First-principles data

formula	symmetry	system	theory	DOS within ~0.2 eV of E<sub>F</sub> [states/eV per atom]
CaNiAgGe (100)	P4/nmm	film 9.8 angstroms in thickness	hybrid DFT (HSE06)	0.450